formula  space group  method  result
Pd2MgLaP2  P-3m1  r2SCAN  ρ × λ (worst axis) 42.4 ×10⁻¹⁶ Ω m²
NdSI (neodymium sulfide iodide)  R-3m  r2SCAN+rVV10  effective mass of electrons 1.30 m_e
Rh2Ag5F12  C2/m  r2SCAN  avg. Bader charge (Ag) 0.90 e; avg. Bader charge (Rh) 1.64 e; avg. Bader charge (F) -0.65 e
Pb2Rb3Br2Cl5  I4/mmm  r2SCAN+rVV10  EFG Vzz (Pb) -6.84 ×10²¹ V/m²; EFG asymmetry parameter η at the Pb site 0.00; EFG Vzz (Br) 9.65 ×10²¹ V/m²; EFG asymmetry parameter η at the Br site 0.00; abs(CQ) for Br 72.1 MHz; Br NQR frequency ν_NQR (highest line) 36.0 MHz
Cs2Te5  Cmcm  r2SCAN+rVV10  calculated band-gap energy 0.54 eV
BaTe2  I4/mcm  r2SCAN+rVV10  effective hole mass parallel to the ab plane 0.31 m_e; effective hole mass along the crystallographic c axis 1.8 m_e
In5Zr4Mg  P4/mmm  r2SCAN  closest Zr–In contact distance 3.12 Å; nearest-neighbour In–In distance 3.15 Å; nearest-neighbour Mg–Mg distance 3.15 Å
IrCoV2Si2  Pm  r2SCAN  magnetic moment per atom 0.00 Bohr magnetons per atom
Cd3NaFr4F12  Im-3m  r2SCAN  closest Cd–F contact distance 2.14 Å; closest Na–F contact distance 2.38 Å; closest Fr–F contact distance 3.19 Å
C15H13BrN2  P-1  r2SCAN+rVV10  EFG Vzz (Br) 73.0 ×10²¹ V/m²; EFG asymmetry parameter η at the Br site 0.07; abs(CQ) for Br 545 MHz; Br NQR frequency ν_NQR (highest line) 273 MHz
NiZr3Sc3Te2  P-62m  r2SCAN  interband part of Im ε(ω) at a photon energy of 0.5 eV 55; interband part of Im ε(ω) at a photon energy of 0.75 eV 34; interband part of Im ε(ω) at a photon energy of 1 eV 31; interband part of Im ε(ω) at a photon energy of 1.25 eV 28; interband part of Im ε(ω) at a photon energy of 1.5 eV 19; interband part of Im ε(ω) at a photon energy of 2 eV 15
InMn4Zr5  P4/mmm  r2SCAN  number of 5p electrons per indium atom in filled states 2.3; DOS-weighted average of E − EF over occupied In 5p states -2.74 eV
Mn3MoW2B4  Amm2  r2SCAN  C11 479 GPa; C12 189 GPa; C13 158 GPa; C22 535 GPa; C23 124 GPa; C33 444 GPa
AlAgY  Pnma  r2SCAN  heat of formation -0.45 eV/atom
AsP3  Cm  r2SCAN+rVV10  heat of formation 0.03 eV/atom
La2OSeF2  P63/m  r2SCAN  C11 123 GPa; C12 52.1 GPa; C13 54.2 GPa; C33 171 GPa; C44 43.0 GPa
ZnSeO4 (zinc selenate)  Cmcm  r2SCAN  ⟨V_Bader⟩(Zn) 8.8 Å³; ⟨V_Bader⟩(Se) 8.2 Å³; ⟨V_Bader⟩(O) 14.0 Å³
AlZn3Zr12  P4/mmm  r2SCAN  closest Zr–Zn contact distance 3.06 Å; nearest-neighbour Zr–Zr distance 3.06 Å; closest Zr–Al contact distance 3.08 Å
BaMg2NiGa  P4/mmm  r2SCAN  number of 5p electrons per barium atom in filled states 6.0; DOS-weighted average of E − EF over occupied Ba 5p states -13.99 eV; number of 3d electrons per nickel atom in filled states 9.0; DOS-weighted average of E − EF over occupied Ni 3d states -2.12 eV; number of 4s electrons per gallium atom in filled states 1.6; DOS-weighted average of E − EF over occupied Ga 4s states -6.14 eV
TaTeSe  P3m1  r2SCAN+rVV10  closest Ta–Se contact distance 2.60 Å; closest Ta–Te contact distance 2.79 Å
Pt2RhB  Pmmn  r2SCAN  rhodium 4d density of states at the Fermi energy per eV per rhodium atom 1.06; platinum 5d density of states at the Fermi energy per eV per platinum atom 0.55; boron 2p density of states at the Fermi energy per eV per boron atom 0.10
PtV8Nb3  R3m  r2SCAN  incompressibility 200 GPa
PbNiOsO6  P312  HSE06  maximum absolute local magnetic moment on Ni (atomic-sphere integration) 1.67 Bohr magnetons
L12 Pd3Fe  -  r2SCAN  avg. Bader charge (Fe) 0.84 e; avg. Bader charge (Pd) -0.28 e
Rh5Mg3  Cmmm  r2SCAN  C44 31.6 GPa; C55 97.3 GPa; C66 89.0 GPa
AuPdZrMg  F-43m  r2SCAN  avg. Bader charge (Mg) 1.59 e; avg. Bader charge (Zr) 1.71 e; avg. Bader charge (Pd) -1.47 e; avg. Bader charge (Au) -1.83 e
BiPd9Sb2  P4/mmm  r2SCAN  interband part of Im ε(ω) at a photon energy of 3 eV 11; interband part of Im ε(ω) at a photon energy of 5 eV 7.2
WMnCuO6  P42nm  r2SCAN+U  magnetic moment per atom 0.22 Bohr magnetons per atom
Nb2AuAgSe4  P-3m1  r2SCAN  interband part of Im ε(ω) at a photon energy of 0.5 eV 0.07; interband part of Im ε(ω) at a photon energy of 0.75 eV 6.0; interband part of Im ε(ω) at a photon energy of 1 eV 11; interband part of Im ε(ω) at a photon energy of 1.25 eV 11; interband part of Im ε(ω) at a photon energy of 1.5 eV 13; interband part of Im ε(ω) at a photon energy of 2 eV 9.5
ZnLa8Si2  C2/m  r2SCAN  cell volume per atom 30.0 Å³ per atom
C14H15N3O4  P-1  HSE06  calculated smallest direct band-gap energy Eg,dir 2.63 eV; calculated E_gap with SO coupling 2.62 eV
SnCrAgSe3  Cmcm  r2SCAN  number of 4d electrons per silver atom in filled states 9.8; VBM-referenced center of mass of the occupied Ag 4d partial DOS -4.18 eV; number of 3d electrons per chromium atom in filled states 4.7; VBM-referenced center of mass of the occupied Cr 3d partial DOS -2.30 eV; number of 5s electrons per tin atom in filled states 1.7; VBM-referenced center of mass of the occupied Sn 5s partial DOS -6.36 eV